* WC-type niobium(III) nitride, (112̄0) surface plane, 8.8 Å film: PBE DOS near EF (about ±0.2 eV) 0.548 states/eV per atom
* body-centered tetragonal indium metal, (100) surface plane, 10.1 Å film: PBEsol (remark: doubtful) DOS near EF (about ±0.2 eV) 0.558 states/eV per atom
* Lu (P63/mmc), (0001) surface, 10.9 Å film: r2SCAN DOS near EF (about ±0.2 eV) 2.298 states/eV per atom
* Sn4C3Ge (P3m1): r2SCAN DOS near EF (about ±0.2 eV) 0.215 states/eV per atom
* monoclinic Ru-Rh compound Ru₂Rh (C2/m, no. 12), (001) surface plane, 6.1 Å film: PBEsol DOS near EF (about ±0.2 eV) 1.408 states/eV per atom
* Sb, (10-11) film, about 11 Å thick: LDA (remark: doubtful: a label or description may not fit the structure that was computed) DOS near EF (about ±0.2 eV) 0.159 states/eV per atom
* scandium diboride, (112̄0) slab, about 11 Å thick, with Al for the outermost Sc: PBE DOS near EF (about ±0.2 eV) 0.263 states/eV per atom
* orthorhombic ruthenium diboride (Pmmn, no. 59): LDA DOS near EF (about ±0.2 eV) 0.217 states/eV per atom
* monoclinic tantalum tin selenide (TaSnSe₄) (P2/m, no. 10): LDA DOS near EF (about ±0.2 eV) 0.435 states/eV per atom
* rhombohedral InAlAsSb (R3m, no. 160), (112̄0) surface plane, 7.8 Å film: PBEsol DOS near EF (about ±0.2 eV) 0.275 states/eV per atom
* VW2Si6 (Immm), (001) surface, 9.5 Å film: PBEsol DOS near EF (about ±0.2 eV) 0.536 states/eV per atom
* L10 CuNi (P4/mmm, no. 123), (110) surface plane, 15.7 Å film: r2SCAN (remark: doubtful) DOS near EF (about ±0.2 eV) 1.128 states/eV per atom
* rock salt indium mononitride, (001) surface plane, 9.3 Å film: LDA (remark: doubtful) DOS near EF (about ±0.2 eV) 0.072 states/eV per atom
* B2 ruthenium monoaluminide, (110) surface plane, 4.2 Å film: PBEsol DOS near EF (about ±0.2 eV) 1.568 states/eV per atom
* LaCu2 (P6/mmm), (10-11) surface, 13.2 Å film: AM05 DOS near EF (about ±0.2 eV) 0.729 states/eV per atom
* osmium diantimonide, (100) slab, about 9 Å thick, with Bi for the outermost Sb: PBEsol DOS near EF (about ±0.2 eV) 0.721 states/eV per atom
* tetra-auricupride (AuCu), (110) surface plane, 12.0 Å film: PBE DOS near EF (about ±0.2 eV) 0.297 states/eV per atom
* MnP-type nickel monosilicide, (110) surface plane, 8.4 Å film: r2SCAN+rVV10 DOS near EF (about ±0.2 eV) 0.352 states/eV per atom
* RuIr (P-6m2), (11-20) surface, 5.4 Å film: PBEsol DOS near EF (about ±0.2 eV) 1.591 states/eV per atom
* face-centered cubic cobalt metal, (111) surface plane, 6.1 Å film: PBE DOS near EF (about ±0.2 eV) 1.310 states/eV per atom, spin polarisation in the vicinity of the Fermi level -78.19 %, max. atomic spin moment ms 1.699 Bohr magnetons
* Zn-Al compound Zn₂Al₃, (010) slab, about 14 Å thick ({110} on the underlying cubic axes), with Sn for the outermost Al: PBEsol DOS near EF (about ±0.2 eV) 0.332 states/eV per atom
* tetragonal Sr-Mg-Sc-Cd compound SrMgScCd (P4mm, no. 99): PW91 DOS near EF (about ±0.2 eV) 0.944 states/eV per atom, mean magnitude of the group velocity on the Fermi surface 2.946 10⁵ m/s
* tetragonal rhodium nickel arsenide (RhNiAs) (P4/nmm, no. 129): r2SCAN DOS near EF (about ±0.2 eV) 0.145 states/eV per atom
* rock salt tantalum(IV) carbide (Fm3̄m, no. 225), (110) surface plane, 6.3 Å film: PBE DOS near EF (about ±0.2 eV) 0.352 states/eV per atom
* hexagonal niobium manganese germanide (NbMnGe) (P6̄2m, no. 189), (101̄0) surface plane, 11.0 Å film: LDA DOS near EF (about ±0.2 eV) 0.892 states/eV per atom, spin polarisation in the vicinity of the Fermi level -0.82 %, max. atomic spin moment ms 2.251 Bohr magnetons
* orthorhombic Nb-W-Mo compound NbWMo₂ (Cmm2, no. 35), (010) surface plane, 4.5 Å film: WC DOS near EF (about ±0.2 eV) 0.946 states/eV per atom
* orthorhombic Pd₂GeSi (Pmc2₁, no. 26): r2SCAN DOS near EF (about ±0.2 eV) 0.229 states/eV per atom
* PtNiSi2 (P4mm), (110) surface, 6.9 Å film: revPBE DOS near EF (about ±0.2 eV) 0.276 states/eV per atom
* L1₁-ordered PtCu: r2SCAN DOS near EF (about ±0.2 eV) 0.401 states/eV per atom, mean magnitude of the group velocity on the Fermi surface 7.895 10⁵ m/s
* monoclinic vanadium tin sulfide (VSnS₄) (C2/m, no. 12), 2D sheet, 2 layers: r2SCAN+rVV10 DOS near EF (about ±0.2 eV) 0.270 states/eV per atom, spin polarisation in the vicinity of the Fermi level 81.56 %, max. atomic spin moment ms 1.143 Bohr magnetons
* CuAl2-type Zr₂Fe: PBEsol DOS near EF (about ±0.2 eV) 1.007 states/eV per atom
* hcp nickel, (101̄0) surface plane, 4.3 Å film: PBE DOS near EF (about ±0.2 eV) 2.063 states/eV per atom, spin polarisation in the vicinity of the Fermi level -82.56 %, max. atomic spin moment ms 0.793 Bohr magnetons